Simulation summary

| Crystal | Case | Method | Remark | Result |
|---|---|---|---|---|
| bare Ru(0001) slab | reaction HfCl4 → HfCl3* + Cl* at a full inhibitor layer of trichloro(propyl)silane (bound by Si(nPr)Cl3 → SiC3H7Cl* + 2 Cl*; 1.3 per nm²), less one molecule per cell,, 1.57 nm² supercell | rev-vdW-DF2//r²SCAN+rVV10 | not checked against measurements; the inhibitors move aside, over an unknown barrier | ΔE_rxn (separated reactants → adsorbed products) -2.48 eV |
| the first intermediate in the aqueous cleavage of the Hf-O bond of Hf(OH)3-OY(OH)2(H2O) (a cluster model of doped or mixed HfO2) by HF with H3O⁺ | 3 further explicit waters, etchant at 1 mol/L, its parts already together, a path on which the metal first binds the new group; at this point: with the bond whole and a new group other than water on the metal | ωB97M-V/SMD//B3LYP-D4 | - | Wiberg bond order between the central Hf and the leaving O 0.49; intrinsic atomic orbital (IAO) charge on the Hf center 1.74 e; q_IAO(leaving O) -0.81 e; Hf-F WBO (newly formed bond) 0.62 |